formula, space group, method, modulus of elasticity in shear [GPa], E-modulus [GPa], experimental value
SrZrO3, Pnma, r²SCAN, 90, 227, Young's modulus = 170 GPa (perovskite)
YbEuLi₂H₆, #123, r²SCAN, 55.7, 123, -
Mo₂EuSi₂C, #123, r²SCAN, 101.7, 253, -
IrRhBa₂N₂, #139, r2SCAN+rVV10, 43, 111, -
calcium ferrite, #174, r2SCAN+U, 79.3, 206, -
Os₂Ru₂CaB₄, #81, PBE, 82, 219, -
Zn4GaAsS4, I-4, r²SCAN, 35, 91, -
VTh₂S₅, #55, r²SCAN, 41.5, 106, -